Simulation summary

Compound; System; Theory; Interatomic distance R(Zn-Cl) of the incipient bond [angstrom]; MBO of the forming Zn–Cl bond
transition state for gas-phase ligand exchange between BCl2CH2CH3 and Zn(C2H5)2 to give BCl(CH2CH3)2 and Zn(C2H5)Cl; on the singlet potential energy surface; ωB97X-D3(BJ); 2.74; 0.15